monoclinic AuCuSeS3 (001) surface (#11), 15.3 Å thick / PBEsol / electron affinity 4.6 eV
orthorhombic TlGeI3 (010) surface (#62), 6.5 Å thick / r²SCAN / electron affinity 3.8 eV
monoclinic MgHg2SeTe2 (010) surface (#8), 9.0 Å thick / PBEsol / electron affinity 4.2 eV
monoclinic CsSnSb (110) surface (#12), 8.4 Å thick / WC / electron affinity 3.0 eV
triclinic Sb2S3 (#2), two-dimensional crystal, 1-layer slab / r2SCAN+D3(BJ) / electron affinity 3.2 eV
orthorhombic CdHg2Zn2Se5 (100) surface (#44), 6.2 Å thick / vdW-DF2 / electron affinity 4.3 eV
thenardite-type Cd2SiO4 (001) surface, 11.8 Å thick / HSE06 / electron affinity 4.8 eV
trigonal Na3Bi (10-11) surface (#165), 10.3 Å thick / LDA / electron affinity 3.4 eV